r2SCAN meta-GGA predicts that Ce(IO3)3 (space group #14) has an electron density of states mass of 4.8 m_e, an effective density of conduction states at 300 K of 2.7e+20 per cm³, a distance to the next conduction band of its spin of 0.00 eV, a distance to the conduction bottom of the other spin of 0.11 eV, a hole density of states mass of 23 m_e and an effective density of valence states at 300 K of 2.8e+21 per cm³.
r2SCAN+U gives Ni2PaTeO8 (space group #65) a nearest neighbours (Te–O) of 1.90 Å, a nearest neighbours (Ni–O) of 1.96 Å and a nearest neighbours (Pa–O) of 2.01 Å.
r2SCAN meta-GGA predicts that SrCu3Zn2 (space group Cmcm) has a nearest neighbours (Cu–Cu) of 2.50 Å, a nearest neighbours (Cu–Zn) of 2.50 Å and a nearest neighbours (Sr–Cu) of 3.12 Å.
r2SCAN meta-GGA gives Zr2Ni4ZnAl (space group #164) a states at the Fermi level per eV per atom of its element (Zr 4d) of 0.94, a states at the Fermi level per eV per atom of its element (Ni 3d) of 0.41, a states at the Fermi level per eV per atom of its element (Zn 3d) of 0.018 and a states at the Fermi level per eV per atom of its element (Al 3p) of 0.69.
r2SCAN meta-GGA gives Sc2RhPt (space group #123) an interband ε2 (0.5 eV) of 58, an interband ε2 (0.75 eV) of 34, an interband ε2 (1 eV) of 16, an interband ε2 (1.25 eV) of 9.4, an interband ε2 (1.5 eV) of 8.6 and an interband ε2 (2 eV) of 7.3.
r2SCAN+rVV10 shifted to the HSE06 gap gives Li4Ce3Se8 (space group R-3m) a refractive index at 589 nm (across c) of 3.55 and a refractive index at 589 nm (along c) of 2.91.
r2SCAN meta-GGA gives Zr8Co2Ru (space group #12) a nearest neighbours (Zr–Co) of 2.39 Å and a nearest neighbours (Zr–Ru) of 2.74 Å.
r2SCAN+rVV10 predicts that Ag2GeF8 (space group C2/m) has a largest spin moment within a sphere of 0.53 μB.
r2SCAN meta-GGA gives HfZrCuZn (space group #99) a states at the Fermi level of 0.71 per eV per atom.
r2SCAN+rVV10 predicts that In4AtBr3 (space group #65) has a nearest neighbours (In–Br) of 3.23 Å and a nearest neighbours (In–At) of 3.43 Å.
r2SCAN meta-GGA predicts that Sc2TiIn3 (space group Cmmm) has a volume of 21.2 Å³/atom.
r2SCAN meta-GGA predicts that ScNb2 (space group #139) has a nearest neighbours (Nb–Nb) of 2.73 Å and a nearest neighbours (Sc–Nb) of 3.10 Å.
r2SCAN meta-GGA gives Ba4Sm2Cu2O9 (space group #118) a hole mass (along c) of 0.37 m_e.
r2SCAN meta-GGA gives Na2LiBN2 (space group #12) a hole mass (along b) of 1.0 m_e, a hole mass (at 16° from a) of 2.7 m_e and a hole mass (at 16° from the normal to the ab plane) of 11 m_e.
r2SCAN meta-GGA gives Mg2Hf3Zn2 (space group #65) an interband ε2 (3 eV) of 13 and an interband ε2 (5 eV) of 4.9.
r2SCAN+U predicts that Cu3Cr4(PO4)6 (space group #2) has an elastic constant (C11) of 362 GPa, an elastic constant (C12) of 80.7 GPa, an elastic constant (C13) of 73.5 GPa, an elastic constant (C22) of 230 GPa, an elastic constant (C23) of 115 GPa and an elastic constant (C33) of 208 GPa.
r2SCAN meta-GGA predicts that Zr2VAl3 (space group R-3m) has a volume of 17.9 Å³/atom.
r2SCAN meta-GGA gives MgBe2P2 (space group #164) an electron density of states mass of 0.53 m_e, an effective density of conduction states at 300 K of 9.7e+18 per cm³, a distance to the next conduction band of 4.53 eV, a hole mass of 0.64 m_e, a hole density of states mass of 1.1 m_e and an effective density of valence states at 300 K of 3e+19 per cm³.
r2SCAN meta-GGA predicts that Y4Co3Zn (space group #25) has a mean Bader basin volume (Y) of 18.1 Å³, a mean Bader basin volume (Co) of 25.0 Å³ and a mean Bader basin volume (Zn) of 25.7 Å³.
r2SCAN meta-GGA gives SnP4 (space group #14) a mean Bader charge (Sn) of 0.84 e and a mean Bader charge (P) of -0.21 e.
r2SCAN meta-GGA gives Fe3Pd12Pt (space group #123) an electrons per atom (filled shells, Fe 3d) of 6.3, a band centre from the Fermi level (filled shells, Fe 3d) of -4.04 eV, an electrons per atom (filled shells, Pd 4d) of 9.3, a band centre from the Fermi level (filled shells, Pd 4d) of -2.89 eV, an electrons per atom (filled shells, Pt 5d) of 9.0 and a band centre from the Fermi level (filled shells, Pt 5d) of -2.69 eV.
r2SCAN+rVV10 shifted to the HSE06 gap predicts that La5InTe8 (space group I-4) has a refractive index at 589 nm (across c) of 4.11 and a refractive index at 589 nm (along c) of 4.03.
r2SCAN+U gives Cs2NpO2Br4 (space group #12) a quadrupole coupling size (O) of 1.26 MHz, a highest NQR line (O) of 0.375 MHz, a field gradient Vzz (Br) of -13.9 ×10²¹ V/m², a field gradient's asymmetry (Br) of 0.94, a quadrupole coupling size (Br) of 103 MHz and a highest NQR line (Br) of 58.8 MHz.
r2SCAN meta-GGA predicts that Sr2AlRuO6 (space group #166) has a density of 5.51 g/cm³.